Computed values

When C at the Σ9 (221)[1-10] symmetric tilt grain boundary in fcc Rh (one solute atom per 0.87 nm²) is calculated with r2SCAN (remark: not checked against measurements; the host has moments that may be an artifact), the segregation energy of the interstitial solute to the free surface, referenced to an interstitial site in bulk Rh, most favourable site on either fracture surface (negative favours segregation) is -0.96 eV.
We ran r2SCAN on H at the coincidence-site interface formed by Rh(111) and wurtzite-type AlN(000-1) with N termination (one solute atom per 0.75 nm², matched at 4:3 surface cells, rotated by 30°, AlN strained by -0.1% and -0.1%) (remark: not checked against measurements; an idealized interface, with no sites tried inside the AlN) and found that its free-surface segregation energy (interstitial, bulk Rh reference, solute on the Rh fracture face, negative = binding) is -0.86 eV.